Calculated properties

crystal, system, method, remark, result
aqueous deprotonation reaction [Cu(HO2)(H2O)4]⁺ → [Cu(HO2)(OH)(H2O)3] + H⁺, "ligand, in any protonation state: peroxide", ωB97M-V/SMD//B3LYP-D4 with 12 explicit outer waters, this method missed its lab check; the method's mean absolute error on like measurements is 1.6 log units, pKa at 25 °C 7.1; standard Gibbs energy of reaction at 25 °C 40.4 kJ/mol
dissociation of [Si(C6H6O7)(OH)3]⁻ into [Si(C6H5O7)(OH)3]²⁻ and H⁺ in water, "ligand, in any protonation state: citrate", PBE0-D3(BJ)/SMD//B3LYP-D4 with 12 explicit outer waters, the same calculation in ωB97M-V/SMD missed its lab check; the method's mean absolute error on like measurements is 2.2 log units, pKa at 25 °C 2.2
aqueous dissociation ([Zn(NH3)2(H2O)4]^2+ = [Zn(NH3)2(OH)(H2O)2]^+ + H2O + H^+), -, ωB97M-V/SMD//B3LYP-D4 with no outer waters and a literature proton hydration energy, this method missed its lab check; the method's mean absolute error on like measurements is 4.1 log units, pKa at 25 °C 5.5; standard Gibbs energy of reaction at 25 °C 31.6 kJ/mol
dissociation of [RuO3(OH)(H2O)]⁻ into [RuO3(OH)2]²⁻ and H⁺ in water, -, PBE0-D3(BJ)/SMD//B3LYP-D4 with no outer waters and a literature proton hydration energy, the same calculation in ωB97M-V/SMD missed its lab check; the method's mean absolute error on like measurements is 4.1 log units, pKa at 25 °C 12.7